Simulation summary

At the r²SCAN level, neutral V(Ag) in DyAgPb (P6_3mc) (Ag-rich) shows an E_form of 0.49 eV.
According to r2SCAN+rVV10 with HSE06 band edges, F on S's site in Mg4TeSe2S (P-4m2) (in the growth that favours it most) has an energy of formation for net charge +1 with the electron chemical potential at the VBM of -0.37 eV.
According to HSE06, the Hf(Ga)–S(O) pair in β-gallia has a binding energy for Hf(Ga)⁺ + S(O)²⁺ -> (Hf(Ga)-S(O))³⁺ (energy released on pairing) of -1.07 eV and a binding energy for Hf(Ga)⁺ + S(O)⁰ -> (Hf(Ga)-S(O))⁺ (energy released on pairing) of -0.56 eV.
At the HSE06 level, a vacancy of N next to interstitial H in beta-Si3N4 (P63/m) (remark: v_N–H_i(-4) may not be converged; at or just beyond a band edge in HSE06) shows an E(3−/4−) - E_VBM of 5.90 eV and an E_CBM - E(3−/4−) of -0.12 eV.
At the r2SCAN+rVV10 with HSE06 band edges level, Cr(In) in AgInGeTe4 (I-4) (in the growth that favours it most) shows a formation energy ΔEf with the Fermi level at the center of the bandgap of 1.20 eV.
At the HSE06 level, a random alloy of Cd0.114Zn0.886Se (P63mc) shows a calculated VBM–CBM gap of 2.37 eV.
At the HSE06 level, the O(S)–V(S) pair in 2H-molybdenum(IV) sulfide (P6_3/mmc) shows a binding energy for Fermi energy at the valence band edge (energy released on pairing) of 0.10 eV, a binding energy for Fermi energy at mid-gap (energy released on pairing) of 0.10 eV, a binding energy for Fermi energy at the conduction band edge (energy released on pairing) of 0.07 eV and a binding energy for neutral pair from neutral constituents (energy released on pairing) of 0.10 eV.
At the r²SCAN level, a dilute Sn solute in TiCoSi (Pnma) (remark: it replaces Si; with a chemical potential of -1.37 eV for the replaced atom) shows a dissolution energy from the elemental solute of 0.86 eV.
According to r²SCAN, the (1 0 1) facet of TaRu (P4/mmm) (top layer TaRu, then TaRu) has a vacuum work function of 4.49 eV.
According to r2SCAN with HSE06 band edges, As(Ge) in ordered Ge0.1875Si0.8125 (P1) (site 1a at 0.87 0.55 0.73, in the growth that favours it most) (remark: further charges may be stable) has a formation energy ΔEf with the Fermi level at the center of the bandgap of 0.38 eV.
At the HSE06 level, the (1 1 1) facet of Y3ScO6 (Ia-3) (top layer 3 O, then 3 O and 3 O, from the bulk band edges) shows an EA of 1.52 eV.
According to r²SCAN, the (001) surface of BiZr2O2 (I4/mmm) (ending in half a plane of Bi over Zr) has an isotropic part of the surface stress tensor (positive for tension) of 4.9 N/m.